Computed values

We ran r2SCAN+rVV10 on tricarbonyl(trimethylenemethane)ruthenium adsorbed on bare Cu(111) slab (0.88 nm² supercell) (remark: a lower, reacted state exists) and found that its minimum C(molecule)–Cu(surface) distance is 1.97 angstrom, its minimum Ru(molecule)–Cu(surface) distance is 2.80 angstrom, its relative lengthening of the molecule's most elongated Ru-C bond upon adsorption is 7 % and its net charge of the adsorbed molecule by Bader charge analysis is -0.49 e.